formula  space group  case  functional  calculated energy gap [eV]
rhombohedral GaSi₃  R3̄m  -  DFT (r2SCAN)  0.0
triclinic Cu₅C₂S  P1  no spin  DFT (r2SCAN)  0.0
hexagonal Sc₂PdSrO₆  P6₃/mcm  -  DFT (r2SCAN)  2.6
trigonal Bi₇AlO₁₈B₄  P3̄  no spin  r²SCAN+rVV10  1.6